Simulation summary

CeCrO₆Zr [P4₂nm, #102] by HSE06 hybrid DFT -> computed band gap 1.97 eV